DFT results

[SCAN+rVV10] hexagonal PtHf6Se2 (10-10) surface in P-62m, 12.8 Å film: density of states within about 0.2 eV of the Fermi level = 0.691 states/eV per atom
[optPBE-vdW] orthorhombic Ga2Ni2Sr (010) surface in Fddd, 7.8 Å film: density of states within about 0.2 eV of the Fermi level = 0.578 states/eV per atom
[r2SCAN+SOC] rhombohedral GaCu2PtSc4 in R-3m: density of states within about 0.2 eV of the Fermi level = 0.640 states/eV per atom
[GAM] tetragonal Au3Hf2 (110) surface in I4/mmm, 9.8 Å film: density of states within about 0.2 eV of the Fermi level = 0.796 states/eV per atom
[r2SCAN+SOC] tetragonal In3Zr in I4/mmm: density of states within about 0.2 eV of the Fermi level = 0.331 states/eV per atom, mean Fermi velocity = 6.827 10⁵ m/s
[MVS] Ca2Au2AsSb in P3m1: density of states within about 0.2 eV of the Fermi level = 0.019 states/eV per atom
[vdW-DF-cx] tetragonal InCuAu (001) surface in I4/mmm, 6.8 Å film: density of states within about 0.2 eV of the Fermi level = 0.446 states/eV per atom
[r2SCAN+SOC] Pd4As in P-421c, (101) surface, 7.6 Å film: density of states within about 0.2 eV of the Fermi level = 0.557 states/eV per atom
[DFT (PBEsol)] cubic CrMoV2 (110) surface in Fm-3m, 8.4 Å film: density of states within about 0.2 eV of the Fermi level = 1.092 states/eV per atom
[HISS] tetragonal Ga3PdIr2 (110) surface in P4/mmm, 10.3 Å film: density of states within about 0.2 eV of the Fermi level = 0.242 states/eV per atom
[HISS] tetragonal IrZr3 (101) surface in I-42m, 12.5 Å film: density of states within about 0.2 eV of the Fermi level = 0.827 states/eV per atom
[r2SCAN+SOC] cubic WN in Pm-3m: density of states within about 0.2 eV of the Fermi level = 0.278 states/eV per atom
[r2SCAN meta-GGA] CuClI in P-1: density of states within about 0.2 eV of the Fermi level = 0.539 states/eV per atom
[vdW-DF] trigonal IrRu2Sc3 (10-10) surface in P-3m1, 7.8 Å film: density of states within about 0.2 eV of the Fermi level = 0.676 states/eV per atom
[r2SCAN+SOC] MgPtAgGa in F-43m, (110) surface, 4.5 Å film (remark: doubtful): density of states within about 0.2 eV of the Fermi level = 0.511 states/eV per atom
[HSE06 hybrid DFT] Ba2AgCu in R3m: density of states within about 0.2 eV of the Fermi level = 0.550 states/eV per atom, mean Fermi velocity = 4.333 10⁵ m/s